trigonal La3SbSe2 (P-3m1, no. 164) was studied in r2SCAN+rVV10, where its unscreened Drude ħω_p equals 3.49 eV, its minimum principal-axis bare plasma energy ħω_p,min equals 3.29 eV, its energy of the lowest plasmon mode equals 1.46 eV, its width of the transparency window above the plasmon equals 0.00 eV, its percentage of solar radiation absorbed by an opaque slab equals 58 % and its visible transmittance T_vis at a film thickness of 10 nm equals 59 %. Within r2SCAN+rVV10, monoclinic HgNbI6 (C2/m, no. 12) is found to have an electric field gradient (EFG) Vzz at niobium nuclei of 5.16 ×10²¹ V/m², an EFG asymmetry parameter η at the Nb site of 0.13, a magnitude of the Nb quadrupole coupling constant of 39.9 MHz and a highest-frequency Nb NQR line of 6.64 MHz. Mg4MnTe4Se (I-4) was studied in r2SCAN+rVV10, where its stiffness coefficient c16 equals 5.5 GPa. Within r²SCAN, monoclinic Cu5Au4Zn2 (P2/m, no. 10) is found to have an unscreened Drude ħω_p of 6.62 eV, a minimum principal-axis bare plasma energy ħω_p,min of 6.36 eV, a −ε′/ε″ (633 nm) of 1.5, a percentage of solar radiation absorbed by an opaque slab of 24 %, a visible transmittance T_vis at a film thickness of 10 nm of 39 % and a width of the photon-energy range with hyperbolic dispersion of 0.00 eV. triclinic C11H9BrN2O2 (P-1, no. 2) was studied in r2SCAN+rVV10, where its effective mass of holes at an angle of 9° to [11−1] equals 3.0 m₀ and its valence-band hole effective mass at an angle of 27° to a equals 3.6 m₀. trigonal Sc4CSb2N (P-3m1, no. 164) was studied in r²SCAN, where its reflectivity for light of wavelength 450 nm equals 45 %, its reflectivity for light of wavelength 550 nm equals 50 %, its reflectivity for light of wavelength 633 nm equals 60 % and its reflectivity for light of wavelength 650 nm equals 61 %. Ba8PdAu4 (R-3m) was studied in r²SCAN, where its PDOS(EF) of barium 5d orbitals per eV per atom of Ba equals 0.71, its PDOS(EF) of palladium 4d orbitals per eV per atom of Pd equals 0.042 and its PDOS(EF) of gold 5d orbitals per eV per atom of Au equals 0.017. Within r2SCAN+rVV10, BaRhSb2 (Cmcm) is found to have a reflectivity for light of wavelength 450 nm of 40 %, a reflectivity for light of wavelength 550 nm of 44 %, a reflectivity for light of wavelength 633 nm of 46 % and a reflectivity for light of wavelength 650 nm of 47 %. CaPd2Zn2 (I4/mmm) was studied in r²SCAN, where its DOS at EF equals 0.33 per eV per atom. Within r2SCAN+rVV10, monoclinic KAgYCl6 (C2, no. 5) is found to have an effective mass of electrons of 21.00 m₀. CdZnGeSe4 (I-4) was studied in r2SCAN+rVV10, where its energy above the hull (EAH) equals 20 meV/atom, its cohesive energy Ec equals 3.11 eV/atom and its ρ_calc equals 5.36 g/cm³. monoclinic Li2Y2NpS6 (C2/m, no. 12) was studied in r²SCAN, where its conduction-band effective mass along b equals 1.9 m₀ and its effective electron mass in the a direction equals 8.2 m₀.